DFT results

Calculations on interstitial Pt in wurtzite GaN (space group P63mc) (charge +1, spin 1/2, about C1 symmetry, nucleus: Ga with 4 N at 1.89 to 2.10 Å and 1 Pt at 2.45 Å, 2.45 Å from the atom with the most spin) with r²SCAN on HSE06 geometries (remark: the isotropic part lacks core polarization; in a test radical the isotropic part was over 25% off the all-electron value) yield an isotropic ⁶⁹Ga hyperfine coupling a of -94.2 MHz and an axial ⁶⁹Ga hyperfine coupling b (A∥ = a + 2b) of 2.92 MHz.